Simulation summary

Be2Cd2Sn3PbAs8 in C2 | GGA-PBEsol | ΔH_mix relative to BeCdSn2As4 (I-4) and BeCdPb2As4 (I-4) -1.955 meV atom⁻¹